DFT results

an unsupported slab model of β-Ga$_2$O$_3$(010) built from 10 cation layers of the C2/m crystal (orientation given for a 12.2 × 3.0 × 5.8 Å bulk cell, each surface carrying 3 adsorbed NH$_3$ per 69 Å²) was studied in r²SCAN+rVV10 (remark: not checked against measurements), where its average bond length d$_{avg}$ of surface O coordinated to 3 metal atoms equals 1.90 Å, its average net atomic charge (Bader) of surface oxygen with 3 cation neighbors equals -1.29 e, its ⟨d$_M$–OH⟩ for 1-coordinate surface OH equals 1.93 Å, its average Bader charge of surface OH bonded to 1 cation equals -0.71 e, its average M–OH bond length for surface OH coordinated to 2 cations equals 2.02 Å and its mean QTAIM charge of surface OH with 2 nearest-neighbour cations equals -0.66 e.
a free-standing (010) film of 6 cation layers cut from monoclinic (P21/c) ZrO2 (with 2 H2O taken up on each face per 27 Å² cell) was studied in r²SCAN+rVV10 (remark: not checked against measurements), where its average bond length d$_{avg}$ of surface O coordinated to 3 metal atoms equals 2.12 Å, its average net atomic charge (Bader) of surface oxygen with 3 cation neighbors equals -1.31 e, its ⟨d$_M$–OH⟩ for 1-coordinate surface OH equals 2.12 Å, its average Bader charge of surface OH bonded to 1 cation equals -0.70 e, its average M–OH bond length for surface OH coordinated to 2 cations equals 2.15 Å and its mean QTAIM charge of surface OH with 2 nearest-neighbour cations equals -0.68 e.